Calculated properties

Within DD-RSH-CAM, a Mn-on-Y substitution in YAl3N4 (space group Cm, monoclinic) (an ordered alloy) (remark: this method missed its lab check on levels) is found to have a ZPL (e⁻ capture at q = 0) of 2.14 eV, a d_FC (electron capture, initial charge state 0) of 0.82 eV, a ⟨ħω⟩ (e⁻ capture, initial q = 0) of 87 meV, a lower-bound Huang-Rhys factor for capture of an electron by the defect with charge 0 of 9.5, a classical CC-diagram barrier to nonradiative electron trapping by a defect of charge 0 of 0.54 eV and an emission peak energy for radiative electron capture in charge state 0 of 1.32 eV. Within r2SCAN + Boltzmann transport with a constant mean free path, MgLaSi₂ (space group I4₁/amd, #141) (r2SCAN-optimized geometry) (remark: this method missed its lab check; the bands' parts of the mean Hall coefficient nearly cancel, so unequal scattering could change even its sign; so anisotropic that a polycrystal's value can lie far from the mean) is found to have a single-band carrier concentration at 295 K from the absolute value of the mean R_H of 2.39 ×10²² cm⁻³ and a Hall-effect mobility at 295 K per nm of carrier mean free path of 0.787 cm²/Vs. Rh_Mo in a-MoN (averaged over sites) was studied in r2SCAN (remark: not checked against measurements; a learned potential made the glass; sites were chosen for an easy hop of the host's atom), where its vacancy exchange barrier with a neighboring Mo vacancy equals 0.79 eV. Within r2SCAN+rVV10, the reaction O-H* + SiH3(NSi2H6) → O-SiH3* + disilazane (first ligand exchange) on hydroxylated monoclinic HfO₂(-111) with 2.3 terminal and 2.3 bridging OH/nm² (A = 1.31 nm² per surface cell) (remark: not checked against measurements; other bonds change too) is found to have a net reaction energy including product desorption, from separated reactants to separated products of -0.55 eV, a reaction energy excluding product desorption (separated reactants to adsorbed products) of -1.02 eV and a product desorption energy of 0.47 eV. interstitial N inside the layer in free-standing monolayer ZrNCl (β) was studied in HSE06 (remark: the defect holds the carrier little better than the perfect sheet does; such values missed their lab check), where its (+/2+) charge transition level above the VBM equals -0.03 eV, its (+/2+) charge transition level below the CBM equals 2.92 eV and its (+2/+1) transition level referenced to vacuum equals -7.46 eV. a neutral Ir atom interacting with a neutral Bi atom in vacuum (lowest-energy state found, zero impact parameter, as a function of c.m. collision energy) was studied in scalar-relativistic ωB97M-V (remark: not checked against measurements), where its apsis of the collision at 300 eV equals 1.057 Å, its apsis of the collision at 1000 eV equals 0.802 Å and its apsis of the collision at 3000 eV equals 0.602 Å. (111) cleavage through a layer of interstitial H in iridium (space group Fm-3m, #225) (H coverage 3.91 atoms nm⁻² or 1 per 4 primitive 1×1 cells, no net cell charge, cleavage through a 2.22 Å interlayer gap) was studied in PBEsol on rescaled r2SCAN geometries (remark: not checked against measurements), where its change in unrelaxed cleavage energy per H atom with respect to the pristine crystal equals -1.32 eV, its peak cohesive stress in unrelaxed cleavage, approximated by the stress at r2SCAN's peak-stress opening equals 38.8 GPa and its peak traction change Δσ_max/σ_max,0 relative to the pure crystal (estimated at the r²SCAN peak opening) equals -13.3 %. The Cl interstitial (Clᵢ) in rhombohedral aluminum fluoride was studied in HSE06, where its nearest-neighbour Cl–F distance, charge state +1 equals 1.85 Å and its nearest-neighbour Cl–F distance, charge state 0 equals 2.26 Å. Within HSE06 ΔSCF on r2SCAN geometries, a Zn atom (neighbours O at 1.91, 1.93, 1.99 and 2.05 Å; nearest metal Ga at 2.87 Å) in amorphous oxide with a metal composition of In:Ga:Zn = 1:3:6 (sample 4, generated by quenching, no defect introduced) (remark: not checked against measurements; a learned potential made the glass) is found to have a XPS chemical shift ΔE_b of the Zn 2p level relative to its mean in the defect-free film of -0.40 eV. An O atom (bonded to 2 Ga and 1 Zn; 3.43 Å from the defect) at an O vacancy (charge +2; the missing O was bonded to 2 In and 2 Ga; nearest metals In at 2.3 Å, Ga at 2.5 Å, In at 2.6 Å, Ga at 3.0 Å and Ga at 3.3 Å) in low-density amorphous InGaZnO₄ (5.53 g/cm³) was studied in r2SCAN (remark: such values missed their lab check; a learned potential made the glass), where its C_Q (e²qQ/h) of ¹⁷O equals -5.22 MHz and its quadrupolar asymmetry parameter η_Q equals 0.72. Within PBEsol on rescaled r2SCAN geometries (VASP), Fe occupying an interstitial site at a (111) extrinsic fault in germanium (space group Fd-3m, #227) (charge state 0) (remark: not checked against measurements; the reference site may not be converged) is found to have a minimum segregation energy over sites in or beside the fault (negative for attraction) of -0.169 eV. Within HSE06, a vacant O site with NH introduced, near the interface of amorphous Al₂O₃ on amorphous InGa₃Zn₂O₈ (d_int = 0.7 Å (in a-Al₂O₃, from interface #1)) (remark: one site in one model; includes a wider rearrangement of the stack; not checked against measurements) is found to have a free-radical NH binding energy (positive for binding), total charge +1 unchanged of 4.10 eV and a free-radical NH binding energy (positive for binding), total charge 0 unchanged of 7.04 eV. Within r2SCAN, an O vacancy near the interface of amorphous Al2O3 on amorphous InGaZnO4 (6.4 Å into the amorphous InGaZnO4 from interface 1) (remark: one site in one model; shallow levels aren't counted; the defect moves or rebonds away from this site; a lower structure may be missing) is found to have a Fermi-level-independent charge state in the band gap of amorphous InGaZnO₄ of 2 e. An Al-on-Os antisite (AlOs) in AlOs (space group Pm-3m, #221) was studied in PBEsol + defect scattering theory (remark: not checked against measurements; spin-orbit coupling would change it), where its specific residual resistivity (dilute limit) equals 7.69 μΩ cm per at.%. Within r2SCAN+rVV10 on rev-vdW-DF2 geometries, an ordered monolayer of the carboxylic acid C12H22O2 (R-COOH → RCOO* + H*, R = undec-10-enyl, H* on a surface anion) on clean (0001) facet of α-phase Al₂O₃ (remark: this kind of calculation missed its lab check) is found to have a packing density with the lowest energy per molecule among 2.56, 3.41 and 5.11 of 3.41 molecules/nm². Within r2SCAN-D4//ωB97X-D3(BJ), the gas-phase dissociation LaCp3 → LaCp2 + Cp (remark: not checked against measurements) is found to have a bond dissociation energy (BDE) at 0 K of 3.97 eV.